Computed values

| compound | space group | functional | result |
|---|---|---|---|
| VNiIr6 | Fmmm | r2SCAN | average Bader charge of V 1.35 e; average Bader charge of Ni 0.20 e; average Bader charge of Ir -0.26 e |
| Ba2SrGa2As4 | C2/m | r²SCAN+rVV10 | average Bader charge of Ba 1.33 e; average Bader charge of Sr 1.40 e; average Bader charge of Ga 0.59 e; average Bader charge of As -1.31 e |
| Ta2Ni7 | C2/m | r2SCAN | computed E_gap 0.0 eV |
| LaY4Ag | P4/mmm | r2SCAN | worst-axis resistivity scaling figure of merit ρ_0 × λ 85.2 ×10⁻¹⁶ Ω m² |
| K2Li2HfSe4 | C2/m | r2SCAN | electron band mass 0.52 m₀ |
| perovskite LuGaO3 | - | HSE06 | computed minimum direct band gap 5.74 eV; computed band gap with SOC 5.69 eV |
| La3AgGa3 | C2/m | r2SCAN | EFG tensor eigenvalue V_zz for Ag 9.68 ×10²¹ V/m²; quadrupole asymmetry parameter for silver 0.32 |
| YRhSb | Pnma | r2SCAN | CIELAB lightness 70; CIE 1976 a* coordinate 1; b* 0.00; chroma C* 1 |
| NaLi3Ce2Se6 | C2/m | r2SCAN | cell volume per atom 24 Å³/atom |
| Cs2(H3PO4)(SeO4) | P2_1/c | r2SCAN | K/μ 2.85; longitudinal sound velocity v_L 2.96 km s⁻¹; shear-wave speed c_s 1.45 km s⁻¹; mean sound speed 1.63 km s⁻¹; Debye temp. 191 K; κ_L,min 0.51 W/m-K |
| Rh6PtZn | C2/m | r2SCAN | real part ε_1 of the complex permittivity for 633 nm light -32; ε_2 at 633 nm 31 |
| SrGe3Cl8 | Cm | r²SCAN+rVV10 shifted to the HSE06 gap | principal refractive index at 589 nm (27° from a) 1.99; index of refraction at 589 nm for light polarized 11° from the c-axis 2.09; index of refraction along b at a wavelength of 589 nm 2.43 |
| K2CoF6 | Fm-3m | r²SCAN+U | cell volume per atom 15 Å³/atom |
| LiEuCu2F8 | I422 | r²SCAN+U | μ_Eu 5.92 μB; μ_Cu 0.79 μB; μ_F 0.04 μB |
| CdAu2F8 | P4/mcc | r²SCAN shifted to the HSE06 gap | threshold energy for direct absorption of 1 per micrometer 4.59 eV; computed absorption edge offset above E_g 0.65 eV; threshold energy for direct absorption of 10 per micrometer 6.22 eV; absorption coefficient at 589 nm from direct transitions 0.00 per μm; theoretical maximum power conversion efficiency of a 0.5 μm thick solar cell from direct absorption 0.0 % |
| ScZr4 | I4/m | r2SCAN | CIELAB lightness 78; CIE 1976 a* coordinate 2; b* 2; chroma C* 3 |